DFT results

With r²SCAN+U shifted to the HSE06 gap, we obtain for rhombohedral FeMn₂O₂₄P₆Ti₃ (space group R3) a direct absorption onset at α = 10 μm⁻¹ of 3.93 eV. Calculations on monoclinic C₅H₅CuIN₃O (space group C2/c) with r²SCAN+rVV10 shifted to the HSE06 gap yield a direct absorption onset at α = 10 μm⁻¹ of 2.92 eV. Calculations on monoclinic BiCs (space group P2₁/c) with r²SCAN shifted to the HSE06 gap + spin-orbit coupling yield a direct absorption onset at α = 10 μm⁻¹ of 0.93 eV. With r²SCAN shifted to the HSE06 gap, we obtain for monoclinic AgCsN₂O₆ (space group C2/m) a direct absorption onset at α = 10 μm⁻¹ of 5.59 eV. Calculations on monoclinic CuNbO₃ (space group C2/m) with r²SCAN shifted to the HSE06 gap yield a direct absorption onset at α = 10 μm⁻¹ of 2.88 eV. With r²SCAN+rVV10 shifted to the HSE06 gap, we obtain for rhombohedral NpPr₃Rb₄S₈ (space group R-3m) (remark: 4f levels left out) a direct absorption onset at α = 10 μm⁻¹ of 4.06 eV. Calculations on trigonal CaCu₂F₉ (space group P321) with r²SCAN shifted to the HSE06 gap yield a direct absorption onset at α = 10 μm⁻¹ of 0.96 eV. With r²SCAN+rVV10 shifted to the HSE06 gap, we obtain for triclinic C₁₀H₁₄MnN₈O₂ (space group P-1) a direct absorption onset at α = 10 μm⁻¹ of 6.47 eV.